Compound	Case	Method	Remark	Result
HfO2/Si(001) interface	mean line of the regular Si atoms inside the Si in a stack	PBEsol on HSE06 geometries	one small model of the interface; the frozen core made Si's shifts 12% too large in test molecules	standard deviation of the initial-state Si 2p core-level shift across atoms 0.08 eV
aqueous equilibrium [Bi(C3H4N2)(H2O)7]³⁺ ⇌ [Bi(C3H4N2)(OH)(H2O)5]²⁺ + H2O + H⁺	ligand, in any protonation state: imidazole	PBE0-D3(BJ)/SMD//B3LYP-D4 with no outer waters and a literature proton hydration energy	the same calculation in ωB97M-V/SMD missed its lab check; the method's mean absolute error on like measurements is 4.1 log units	pKa (25 °C) 0.7